Simulation summary

According to DFT (r2SCAN), LiNa2OCl (P4/mmm) has an energy of formation of -1.79 eV/atom.